Simulation summary

Zr2CoSi2 in C2/m, No. 12 | r2SCAN | ΔH_f: -0.90 eV atom⁻¹
Cs2ZrF6 in P-3m1 | r2SCAN | ΔH_f: -3.69 eV atom⁻¹
Nb2FeAl3 in P63/mmc, No. 194 | r2SCAN | ΔH_f: -0.41 eV atom⁻¹
Ba5Nb4O15 in P-3m1 | r2SCAN | ΔH_f: -3.21 eV atom⁻¹
Sb8Te3 in R-3m, No. 166 | r²SCAN+D4 | ΔH_f: -0.05 eV atom⁻¹
Ba2Pb2CuFeO6 in Pnc2, No. 30 | r²SCAN+U | ΔH_f: -1.90 eV atom⁻¹
PbZrO4 in P2/c, No. 13 | r²SCANh | ΔH_f: -2.32 eV atom⁻¹
ScZr5N6 in C2/m, No. 12 | r2SCAN | ΔH_f: -2.00 eV atom⁻¹
Mn2V3O8 in P63 | r²SCAN+U | ΔH_f: -2.34 eV atom⁻¹
Na7O2Cl3 in I4/mmm | r2SCAN | ΔH_f: -1.71 eV atom⁻¹
Fe3Zn in Cmmm, No. 65 | r2SCAN | ΔH_f: 0.00 eV atom⁻¹
HfTi3 in P63/mmc, No. 194 | r2SCAN | ΔH_f: 0.03 eV atom⁻¹
nonacobalt octasulfide in Fm-3m, No. 225 | r2SCAN | ΔH_f: -0.43 eV atom⁻¹; vs measured: formation enthalpy = -820 kJ/mol
Hf2NiSi2 in C2/m | r2SCAN | ΔH_f: -0.90 eV atom⁻¹
SnGeO4 in P2/c, No. 13 | r2SCAN | ΔH_f: -1.81 eV atom⁻¹
Zr3GaO in Cmcm, No. 63 | r2SCAN | ΔH_f: -1.51 eV atom⁻¹
kotoite (magnesium orthoborate) | r2SCAN | ΔH_f: -2.88 eV atom⁻¹
HfTi3N4 in Cmmm, No. 65 | r2SCAN | ΔH_f: -1.91 eV atom⁻¹
scandium(III) selenide in Fddd, No. 70 | r2SCAN | ΔH_f: -1.97 eV atom⁻¹
Mg4Rh3Au in I4/mmm, No. 139 | r2SCAN | ΔH_f: -0.55 eV atom⁻¹
Zr2Co21B6 in Fm-3m, No. 225 | r2SCAN | ΔH_f: -0.20 eV atom⁻¹
double perovskite Rb2KScF6 in Fm-3m, No. 225 | r2SCAN | ΔH_f: -3.56 eV atom⁻¹
Cd2TeSe in P-4m2, No. 115 | r²SCAN+rVV10 | ΔH_f: -0.61 eV atom⁻¹
Al3VO6 in R3, No. 146 | r²SCAN+U | ΔH_f: -3.15 eV atom⁻¹